DFT results

amorphous In-Zn-O with In:Zn = 1:2, Zn atom (bonded to 3 O; to 4 O without the defect; 3.59 Å from the defect) at interstitial H (charge -1; as a hydroxyl; nearest metals Zn at 2.5 Å, Zn at 2.5 Å, Zn at 2.7 Å, In at 2.9 Å and Zn at 3.1 Å); r2SCAN (remark: not checked against measurements; a learned potential made the glass; it may ionize in a larger cell; metals trap two of the electrons, and in HSE06 such forms are almost never as stable as charge +1; includes a lasting rearrangement of the glass; without the cell's charged background, about 0.2 eV higher per unit of positive charge; with the core hole its sign may differ); Zn 1s BE shift (initial state only) vs. mean Zn BE of the defect-free film: 0.56 eV; Zn 1s binding energy shift in the initial-state approximation, relative to the same atom without the defect: 0.77 eV
Zn at the Σ17 (410)[001] symmetric tilt grain boundary in fcc Cu, substitutional (Cu replaced), solute loading 3.79 atoms per nm²; r2SCAN; nearest-neighbour Zn–Cu spacing (minimum): 2.59 Å; Bader charge of the Zn solute: 0.33 e; change in grain boundary normal expansion with respect to the clean boundary: 0.06 Å
amorphous In-Ga-Zn oxide (In:Ga:Zn = 5:1:6), O atom (bonded to 3 In and 1 Zn; 2.60 Å from the defect) at interstitial H (charge -1; as H on metal; nearest metals In at 1.9 Å, In at 1.9 Å, In at 2.8 Å, Zn at 3.0 Å and Zn at 3.2 Å); LAK on r2SCAN geometries (remark: such values missed their lab check; a learned potential made the glass; usually not the lowest form at this charge); ¹⁷O C_Q: -1.42 MHz
amorphous In-Ga-O with In:Ga = 1:1, O atom (bonded to 2 In and 2 Ga; 3.16 Å from the defect) at interstitial H (charge -1; as a hydroxyl; nearest metals Ga at 2.5 Å, In at 2.6 Å, Ga at 2.8 Å, In at 3.2 Å and In at 3.3 Å); HSE06 on r2SCAN geometries (remark: such values missed their lab check; a learned potential made the glass; metals trap two of the electrons, and in HSE06 such forms are almost never as stable as charge +1); ¹⁷O C_Q: 3.39 MHz
aqueous [Fe(CN)6]⁴⁻, octahedral, singlet, ligand bound by 6 C; ligand, in any protonation state: cyanide; ωB97M-V/SMD//B3LYP-D4 with no outer waters; highest occupied molecular orbital (HOMO) energy: -7.796 eV; E_LUMO (possibly a diffuse state): 1.385 eV; continuum solvation free energy ΔG_solv: -2577.2 kJ mol⁻¹; dipole moment (origin at the center of mass): 0.00 D
cubic iridium [Fm-3m, no. 225], freestanding 1.09-nm-thick (110)-oriented thin film, thickness 8 ML, temperature 300 K, current direction [001]; r2SCAN (remark: not checked against measurements; a lower magnetic state may have been missed; magnetic here, unlike the bulk, perhaps spuriously; functionals differ widely on its moments); ballistic conductance per unit width: 17.6 G₀/nm; ballistic conductance per unit cross-sectional area: 1.25 ×10¹⁵ S/m²; ballistic conductance per unit area relative to bulk: 0.617; electrical conductivity normalized to the bulk value for the same constant relaxation time: 0.377; G↑/(G↑ + G↓) in the ballistic limit (↑ = majority spin): 53 %
dissociative attachment of a free electron to Ta(O)H (gas phase, products TaH⁻ and O); CCSD(T)//ωB97X-D3(BJ) (remark: not checked against measurements; a ground state's spin is unsure); minimum energy thermochemically required for the reaction at 0 K: 7.20 eV
N2(ads) on Si-terminated TiSi2(111), C54 phase; RPBE//rev-vdW-DF2 (remark: the same calculation in rev-vdW-DF2 missed its lab check); adsorption energy (negative values indicate binding): 0.09 eV; ΔEf [NH3(g)/H2(g) reference]: 1.70 eV